First-principles data

1. Hf2CoNi2Si4 (space group P3m1), neutral V_Hf (next to 3 Co), 36-atom cell: DFT-r2SCAN D(E) averaged from about 0.4 eV below to about 0.4 eV above EF 0.476 states/eV per atom
2. Au8CuSn2 (space group Immm), neutral C_i, 33-atom cell: r2SCAN+D3(BJ)-ATM D(E) averaged from about 0.4 eV below to about 0.4 eV above EF 0.289 states/eV per atom
3. Ti6Ir7Al16 (space group Fm-3m): TM D(E) averaged from about 0.4 eV below to about 0.4 eV above EF 0.556 states/eV per atom
4. La3CuAl3Si2 (space group P31m), neutral Cu_i, 27-atom cell: DFT-HSE06 D(E) averaged from about 0.4 eV below to about 0.4 eV above EF 0.303 states/eV per atom